Simulation summary

one Sr atom on free-standing monolayer 1T-SnS2 with one S vacancy in the upper face, where it lands from below by r2SCAN+rVV10 → electrons lost by Sr according to Bader charge analysis 1.57 e, Hirshfeld spin moment of Sr 0.00 μ_B, N↑ − N↓ 0 μ_B, d_min(Sr–S) 2.71 Å
one strontium atom on an unsupported, defect-free monolayer of 1H-NbS2, where it lands by rev-vdW-DF2 → electrons lost by Sr according to Bader charge analysis 1.51 e, Hirshfeld spin moment of Sr 0.00 μ_B, N↑ − N↓ 0 μ_B, d_min(Sr–S) 2.72 Å
single Sr atom on freestanding pristine monolayer ZrS2 in the 1T phase, where it lands by r2SCAN+rVV10 → electrons lost by Sr according to Bader charge analysis 1.57 e, d_min(Sr–S) 2.75 Å